Crystal & Symmetry & Functional & Cell volume per atom [Å³/atom] \\
\hline
ZnIn2SnSb4 & I-42m & HSE06+D3 & 31.7 \\
Cu3Ag2 & P4/m & DFT-r2SCAN & 13.8 \\